crystal & space group & system & method & remark & result \\
\hline
otherwise H-terminated Si(110) & - & reaction AsH2C(CH3)3(g) → AsHC(CH3)3* + H* (dissociative adsorption) at two bonded surface atoms (bare Si and bare Si), in-plane supercell area 1.25 nm² & r²SCAN+rVV10 & - & d(As–Si) at the TS (bond formed) 2.42 angstrom; d(H–Si) at the TS (bond formed) 2.07 angstrom; TS bond length of the As–H bond that is cleaved 1.66 angstrom; lower bound on the imaginary frequency of the transition state 696 1/cm \\
interfacial P in the Cu(111)/N-TaN(0001) coincidence interface (N-terminated TaN, WC structure type) & - & Cu replaced by a solute atom 0.8 Å from the interface, coverage one solute per 0.66 nm², 4 and 3 surface cells matched, relative rotation 30°, TaN strained -0.6% and -0.6% & r2SCAN & not checked against measurements; an idealized interface, with no sites tried inside the TaN & segregation energy ΔE$_{seg}$ from a bulk Cu substitutional site (negative if bound) 0.56 eV \\
charge-compensated Al/Ce co-doped polar orthorhombic HfO$_{2}$ (Pca2_1) with Al on 6.25% and Ce on 3.12% of cation sites and vacancies on 1.56% of O sites & - & fully relaxed, one Hf$_{29}$Al$_{2}$CeO$_{63}$ SQS, lowest unconstrained polarization switching pathway found for 32 f.u. & PBEsol & not checked against measurements & ΔE$_{sw}$ (switching barrier) 37.6 meV per formula unit \\
layered hexagonal phase of GaN containing magnesium at 12.5% and titanium at 12.5% of the cation sites, constrained to stay flat & - & zero stress, one Ga$_{36}$Mg$_{6}$Ti$_{6}$N$_{48}$ special quasirandom structure (SQS) & HSE06 on r²SCAN+rVV10 geometries & this method missed its lab check & theoretical VBM–CBM gap (counting any defect levels) 2.59 eV \\
polar orthorhombic (Pca21) ZrO2 with Co on 6.25% of the cation sites and compensating vacancies on 3.12% of the O sites & - & stress-free, one quasi-random Zr30Co2O62 cell & LDA & not checked against measurements & a 5.193 angstrom; lattice constant b 5.009 angstrom; c 5.049 angstrom \\
amorphous oxide with a metal composition of In:Ga:Zn = 5:1:3 & - & Zn atom (bonded to 4 O; 2.91 Å from the defect) at an O vacancy holding one H (charge +1; as H on metal; the missing O was bonded to 3 In and 1 Zn; nearest metals Zn at 1.6 Å, In at 2.1 Å, In at 2.6 Å, Zn at 3.0 Å and In at 3.0 Å) & r2SCAN & such values missed their lab check; a learned potential made the glass & zinc-67 quadrupolar coupling C_Q -19.4 MHz; electric field gradient asymmetry parameter 0.48 \\
Cl on O's site in amorphous InGaZnO4 of low density (5.24 g/cm³) & - & at an O site originally bonded to Ga at 1.81 Å, Ga at 1.86 Å, Zn at 2.00 Å & HSE06 (relaxed in HSE06) & a learned potential made the glass; not checked against measurements; one site in one model; the ion has left its site, so it's more like an interstitial near a neutral vacancy & (+1/-1) level's depth below the conduction band minimum -0.49 eV \\
bixbyite In$_{2}$O$_{3}$ & Ia$\bar{3}$ & V$_{In}$, charge +1, spin 1, on the In site with 6 O at a mean 2.19 Å, about C1 symmetry, nucleus: O with 3 In at 2.07 to 2.13 Å, 2.98 Å from the atom with the most spin & DD-PBE0 on HSE06 geometries & a lower, rearranged state exists; the state is in doubt & ¹⁷O isotropic hyperfine coupling constant -2.93 MHz; ¹⁷O dipolar hyperfine coupling T (A∥ = a$_{iso}$ + 2T) -2.88 MHz; ¹⁷O C$_{Q}$ 5.52 MHz; spin-up minus spin-down electron count in the atom's Voronoi cell 0.036 electrons \\
a Si dangling bond (backed by two O and one Si) near the interface of SiO2 on Si(001) (model 2) & - & 0.9 Å into the amorphous SiO2 from interface 1, total charge 0, reaction: Si-H + H2O → Si-OH + H2 & HISS & one path at one site in one model; not checked against measurements & ΔE‡ (forward) 1.69 eV \\
pair of neutral Tc and Sb atoms in vacuum & - & lowest electronic state found, relative to the separated-atom limit & scalar-relativistic Hartree-Fock & not checked against measurements & pair potential V(r) at r = 2.4 Å 0.534 eV \\
ruthenium adatom on the Al termination of CsCl-type RuAl(100) & - & lowest-energy termination, no surface reconstruction & r2SCAN & not checked against measurements; uses lower magnetic states in which it wasn't relaxed & E$_{f}$^eff at 300 °C (relative to stoichiometric bulk) 1.84 eV \\
free-standing (0001) film of 6 cation layers cut from hexagonal (P-3m1) La2O3 & - & hkl relative to a 3.9 Å × 3.9 Å × 6.1 Å cell, unpassivated & r²SCAN on r²SCAN+rVV10 geometries & not checked against measurements & surface formation energy (mean of both faces) 0.79 J/m²; energy relative to the bulk hexagonal (P-3m1) phase 220.1 meV per cation; absolute difference in E$_{vac}$ between the top and bottom surfaces 0.00 eV \\
bare Ge(100), with buckled dimers (p(2×2)) & - & reaction SiMe3(NMe2) → SiMe3* + NMe2* (dissociative adsorption), 1.28 nm² cell & RPBE//r²SCAN+rVV10 & r2SCAN+rVV10 missed its lab check on barriers & barrier height referenced to the adsorbed state 1.12 eV; apparent activation energy (TS relative to the separated reactants) 1.26 eV; backward reaction barrier 1.28 eV; overall reaction barrier, maximum energy rise from any state to a subsequent state 1.26 eV \\
amorphous In-Ga oxide (In:Ga = 2:1) & - & O atom (bonded to 1 In and 2 Ga; 3.14 Å from the defect) at an O vacancy holding one H (charge +1; as H on metal; the missing O was bonded to 2 In and 1 Ga; nearest metals Ga at 1.9 Å, In at 2.0 Å, In at 2.1 Å, Ga at 3.4 Å and In at 3.6 Å) & LAK on r²SCAN geometries & such values missed their lab check; a learned potential made the glass & C_Q(¹⁷O) 5.40 MHz \\
monoclinic HfO$_{2}$ & - & Cu$_{Hf}$, overall spin moment 2 μB when the defect charge is -1, 1 μB when it is -2, metastable arrangement when it is -2 & HISS & the spin is unsure; such values missed their lab check & vertical transition energy for radiative electron capture, initial charge state -1 3.55 eV; vertical photoionisation energy for electron release from charge state -2 5.65 eV \\
gas-phase ligand exchange between TaBr$_{5}$ and AlI$_{3}$ to form TaBr$_{4}$I and AlBrI$_{2}$ & - & - & collision-limit rate theory on CCSD(T)//ωB97X-D3(BJ) & not checked against measurements; no saddle was found, and the real rate may be far lower & base-10 logarithm of an upper limit to the limiting high-pressure rate constant k$_{∞}$ in cm³ molecule⁻¹ s⁻¹ at 100 °C -9.9; base-10 logarithm of an upper limit to the limiting high-pressure rate constant k$_{∞}$ in cm³ molecule⁻¹ s⁻¹ at 200 °C -9.8; base-10 logarithm of an upper limit to the limiting high-pressure rate constant k$_{∞}$ in cm³ molecule⁻¹ s⁻¹ at 300 °C -9.8; base-10 logarithm of an upper limit to the limiting high-pressure rate constant k$_{∞}$ in cm³ molecule⁻¹ s⁻¹ at 400 °C -9.8 \\
SiH$_{4}$ adsorbed on 4H-SiC(0001) with monolayer OH termination of the top Si atoms & - & intact molecule, surface coverage 1.02 nm^-2 & r²SCAN+rVV10 & an idealized termination & shortest nonbonded Si···O distance between adsorbate Si and surface O 3.18 angstrom; largest Si-H bond length change upon adsorption 0.002 angstrom \\
hydrogenated amorphous SiCN with 39 atomic percent hydrogen (simulated as Si$_{36}$N$_{22}$C$_{28}$H$_{54}$) & - & reaction Si-C + H2O → Si-OH + H-C of one molecule with one Si-C bond, at the bond with the most stable TS found & r²SCAN on r²SCAN+rVV10 geometries & barely checked against measurements; the glass is a bond-switching model; probably about 0.2 eV too low, to judge by coupled cluster on molecules & energy barrier relative to the most stable pre-reaction complex at the bond 0.96 eV \\
amorphous oxide with a metal composition of In:Ga:Zn = 3:1:2 & - & O atom (neighbours Ga at 1.86 Å (which has 5 O), Zn at 1.96 Å (4 O), In at 2.08 Å (6 O); 2.16 Å from the defect) at an O vacancy (charge +2; the missing O was bonded to 2 In and 1 Ga; nearest metals In at 2.2 Å, In at 2.5 Å, Ga at 3.0 Å, Ga at 3.1 Å and In at 3.3 Å) & LAK with a full core hole on r²SCAN geometries & such values missed their lab check; a learned potential made the glass; includes a lasting rearrangement of the glass & change in oxygen K-edge X-ray absorption onset energy from that of the same atom without the defect -0.56 eV; O K-edge XAS spectral centroid relative to that of the same atom in the absence of the defect 0.12 eV \\
the reaction CCO* → CO* + C* on Rh(211) & - & - & harmonic transition-state theory on r²SCAN+rVV10//rev-vdW-DF2 & the same calculation in rev-vdW-DF2 missed its lab check on barriers; the slab's lower magnetic state isn't used & log10 k$_{f}$(200 °C) in s⁻¹ 8.5; log10 k$_{f}$(300 °C) in s⁻¹ 9.4; log10 k$_{f}$(400 °C) in s⁻¹ 10.0; log10 of the backward rate constant in site⁻¹ s⁻¹ at 300 °C and unit coverages -0.5 \\
gas-phase dissociative electron attachment e⁻ + SiHMeCl2 → SiHMeCl⁻ + Cl & - & - & ωB97M-V//ωB97X-D3(BJ) & not checked against measurements & thermochemical threshold E$_{th}$(0 K) 3.20 eV \\
product complex of the gas-phase oxygen transfer CrO2Cl2 + CO → CrOCl2 + CO2 & - & spin-zero state & PBE0-D3(BJ)//ωB97X-D3(BJ) & not checked against measurements; spin-contaminated & relative enthalpy at 298 K (vs. separated reactants) -205.6 kJ mol⁻¹ \\
SiIOH(ads) → OH(ads) + SiI(ads) on hexagonal MoSi$_{2}$(10$\bar{1}$1) (Si termination) & - & - & RPBE//rev-vdW-DF2 & not checked against measurements & reaction energy for separately adsorbed reactants and products -0.29 eV \\
amorphous SiO$_{2}$ with 4.1 OH per 100 Å² of surface & - & (ethylcyclopentadienyl)(pyrrolyl)ruthenium adsorbed, in-plane cell area 1.45 nm² & rev-vdW-DF2//r²SCAN+rVV10 & not checked against measurements; one patch of a glass that a learned potential made; the slab has a lower form & molecular ΔE$_{ads}$ (negative for binding) -1.44 eV \\
single Ti atom on bicrystalline freestanding monolayer h-BN, 21.8° tilt boundary, 5-7 ring structure with N-N bonds & - & - & RPBE on r²SCAN+rVV10 geometries & not checked against measurements; a lower path may be missing; a trap on the path costs more to leave; from below, a trap on the path costs more to leave; the highest hop lies on one face, not in the crossing & permeation barrier through the sheet from the upper side, relative to the adsorption site where the atom lands 0.91 eV; bottom-to-top penetration barrier (E$_{b}$) from the as-landed adsorbed state 0.96 eV \\
a-Si$_{3}$N$_{4}$ surface bearing 4.3 NH$_{2}$ groups and 4.3 NH groups per nm² & - & reaction Mo(CO)6 → MoC6O6(NH2)* (in which the surface's Si-N bond parts, with what it took from the surface in brackets) at a full inhibitor layer of HCOOH (bound by HCOOH + NH2* → CHO2* + NH3; 4.3 per nm²), less one molecule per cell,, in-plane cell area 1.16 nm² & r²SCAN+rVV10 & an unconfirmed saddle; one patch of a glass that a learned potential made; the slab has a lower form & reacting O-Si distance at the transition state 2.18 angstrom; reacting C-N distance at the transition state 1.47 angstrom; reacting Si-N distance at the transition state 1.93 angstrom \\
monoclinic ZrO$_{2}$, space group P21/c & - & -1% biaxial strain relative to the polar phase's (001) plane, lowest-energy orientation for this phase & r²SCAN+rVV10 & - & average dynamical charge of Zr, Born (transverse) 5.31 e; average dynamical charge of O, Born (transverse) -2.66 e \\
Si-Si scission by H2O(l) (Si model cluster: Si(SiH$_{3}$)$_{2}$(OH)-SiH$_{3}$) & - & +4 explicit H2O, pure H2O, associative & r²SCAN-D4/SMD//B3LYP-D4 & this method missed its lab check & ΔG(separated reactants → product complex) at 25 °C -65.3 kJ mol⁻¹ \\
gas-phase dissociative electron attachment e⁻ + GaMe(OH2) → Ga(OH2) + CH3⁻ & - & - & B2GP-PLYP-D3(BJ)//ωB97X-D3(BJ) & not checked against measurements & thermochemical threshold E$_{th}$(0 K) 2.69 eV \\
one Hf atom on a perfect, vacancy-free 1T-SnS$_{2}$ ML sheet (freestanding) & - & at the minimum-energy position & r²SCAN+rVV10 & - & distance of the atom from the monolayer mid-plane 0.34 angstrom; Hf Bader charge 2.19 e; shortest Hf-S distance 2.45 angstrom \\
clean TiN(100) surface & - & trimethoxy(phenyl)silane adsorbed, supercell area 1.16 nm², p$_{gas}$ = 10 Pa & transition-state theory on rev-vdW-DF2//r²SCAN+rVV10 & not checked against measurements; crowded by its periodic images & log₁₀ of the equilibrium fractional surface coverage of the undissociated molecule at 250 °C, reactions excluded -0.1 \\
gas-phase proton-transfer reaction SiH$_{2}$Cl$_{2}$ + H$_{2}$O$_{2}$ → SiH$_{2}$ClOOH + HCl & - & - & ωB97M-V//ωB97X-D3(BJ) & this method missed its lab check on activation energies; part of the path wasn't followed, so the barrier may be higher & activation enthalpy at 298 K relative to the separated reactants on the singlet surface 64.0 kJ mol⁻¹ \\